Pd5PtBi2 (Pbam) was studied in r²SCAN, where its volume equals 17.3 Å³/atom.
Within r²SCAN, Rb2Cd2O3 (P21/c) is found to have a hole mass (at 8° from the normal to the bc plane) of 0.69 m_e, a hole mass (along b) of 2.2 m_e and a hole mass (at 8° from c) of 6.2 m_e.
Within r²SCAN, RePO5 (C2/c) is found to have an elastic constant (C46) of 3.8 GPa.
Within r²SCAN+rVV10, Ba8As3PI4 (R-3m) is found to have a computed band gap of 1.40 eV.
AgAuSn4 (P2/m) was studied in r²SCAN, where its unscreened plasma energy of free electrons equals 7.17 eV, its least unscreened plasma energy over polarisations equals 6.77 eV, its lowest plasmon equals 12.74 eV, its plasmonic quality −ε1/ε2 at 633 nm equals 1.6, its sunlight absorbed by an opaque piece equals 20 % and its daylight through a 10 nm film equals 25 %.
MgAu4Zn2Sn (R-3m) was studied in r²SCAN, where its permittivity at 633 nm (ε1) equals -23 and its permittivity at 633 nm (ε2) equals 14.
Within r²SCAN, BaCaPtSi3 (Fmmm) is found to have a mean interband ε2 from 800 to 2500 nm of 21.
Within r²SCAN+rVV10, GeSCl2 (Pnna) is found to have a mean electron mass of 0.67 m_e.